Calculated properties

DFT (PBEsol) run on Fe4Co3Pd in I4/mmm finished: softest optical mode frequency at q = 0 (negative if unstable) = 136.9 cm⁻¹
BEEF-vdW run on orthorhombic Pd2Co in Immm, No. 71 finished: softest optical mode frequency at q = 0 (negative if unstable) = 124.1 cm⁻¹
PET-OMat-S (machine-learned potential) run on hexagonal Al3FeZr3Si2 in P-62m, No. 189 finished: softest optical mode frequency at q = 0 (negative if unstable) = 134.7 cm⁻¹
SevenNet-0 (machine-learned potential) run on orthorhombic SnCu2Sc2 in Cmmm, No. 65 finished: softest optical mode frequency at q = 0 (negative if unstable) = 73.66 cm⁻¹
DFT (PBEsol) run on tetragonal NiPd2VGe2 in P-4m2, No. 115 finished: softest optical mode frequency at q = 0 (negative if unstable) = 64.89 cm⁻¹
PET-OMat-S (machine-learned potential) run on tetragonal Zn5Ag4 in I4/mmm, No. 139 finished: softest optical mode frequency at q = 0 (negative if unstable) = 72.73 cm⁻¹
PET-OMat-S (machine-learned potential) run on Sr2AuN in P21/m finished: softest optical mode frequency at q = 0 (negative if unstable) = 41.34 cm⁻¹
PET-OMAD-S (machine-learned potential) run on Au2Ag3 in Fdd2 finished: softest optical mode frequency at q = 0 (negative if unstable) = 14.81 cm⁻¹
MACE-MPA-0 (machine-learned potential) run on trigonal Sn2GeSi in P-3m1, No. 164 finished: softest optical mode frequency at q = 0 (negative if unstable) = 35.71 cm⁻¹
PET-MAD-S 1.6 (machine-learned potential) run on NbMo3 in R-3m finished: softest optical mode frequency at q = 0 (negative if unstable) = 131.9 cm⁻¹
MACE-MPA-0 (machine-learned potential) run on orthorhombic CuCo7 in Imm2, No. 44 finished: softest optical mode frequency at q = 0 (negative if unstable) = 99.74 cm⁻¹
DFT (PBEsol) run on monoclinic PtPd3Ge2 in C2/c, No. 15 (remark: doubtful: it relaxed to a cell whose proportions differ from the given one's by over 8%) finished: softest optical mode frequency at q = 0 (negative if unstable) = 42.10 cm⁻¹